Simulation summary

gas-phase electron-impact dissociative ionization e + GeHF<sub>3</sub> → GeF<sub>3</sub>⁺ + H + 2e by B2GP-PLYP-D3(BJ)//ωB97X-D3(BJ) (remark: not checked against measurements) → thermochemical threshold energy at 0 K 13.66 eV
MoOF<sub>4</sub> adsorbate on Mo(110) by r2SCAN+rVV10//rev-vdW-DF2 (remark: the same calculation in rev-vdW-DF2 missed its lab check on binding energies) → harmonic free energy of adsorption at 10 Pa (200 °C) -2.82 eV, harmonic free energy of adsorption at 10 Pa (300 °C) -2.55 eV, harmonic free energy of adsorption at 10 Pa (400 °C) -2.27 eV
the gas-phase dissociative electron attachment e⁻ + SiEt(NMe2)3 → Si(NMe2)3⁻ + C2H5 by B2GP-PLYP-D3(BJ)//ωB97X-D3(BJ) (remark: not checked against measurements) → thermochemical threshold energy at 0 K 2.74 eV
substrate-free HfO<sub>2</sub> film with a thickness of 8 cation layers, cut parallel to the (011) plane of the polar Pca21 crystal, polar axis ∥ c, biaxial strain ε = -1.5%, uncapped, P+ and P− faces as in the as-cut film by HSE06 on r2SCAN+rVV10 geometries (remark: not checked against measurements) → energy of the equally strained crystal that it was cut from relative to the bulk monoclinic (P21/c) phase without strain 93.6 meV per cation
two-atom system of uncharged Mn and W in free space, spin treatment: unrestricted, state: lowest found by scalar-relativistic r2SCAN → net number of unpaired spins (0.7 Å apart) 3, net number of unpaired spins (0.8 Å apart) 1, net number of unpaired spins (0.9 Å apart) 1, net number of unpaired spins (1 Å apart) 1, net number of unpaired spins (1.1 Å apart) 1, net number of unpaired spins (1.2 Å apart) 1
Cu (No. 225), surface step with line direction [1-12] on the (110) plane, no reconstruction, monolayer-high, from the (11 9 -1) vicinal surface with 10.3 Å wide terraces by RPBE on rescaled PBEsol geometries (remark: the same calculation in r2SCAN+rVV10 missed its lab check) → step formation energy per period 128 meV, step formation energy per length 28.4 meV/Å
zinc-blende InAs (F-43m), P on In's site, charge +2 by HSE → distance from P to As (the 4 nearest As) 2.40 Å, stretching force constant between P and As (the 4 nearest As) 4.5 eV/Å²
α-Al2O3 (R-3c), Pd on Al's site, net spin 0 μB at charge +1 and 1 μB at charge 0 by r²SCAN (remark: such values missed their lab check) → emission width at 0 K (electron capture at charge +1) 0.72 eV, emission width at 0 K (hole capture at charge 0) 0.68 eV